First-principles data

With r2SCAN+D3(BJ), we obtain for C$_{7}$Si [P3m1, #156] (remark: doubtful: it includes the strain energy of another functional's geometry) a ΔE$_{f}$ of 0.3 eV per atom.